When trigonal Ti6O [P-31m] is calculated with PBEsol, the D(E) averaged from about 0.2 eV below to about 0.2 eV above E_F is 0.747 states/eV per atom.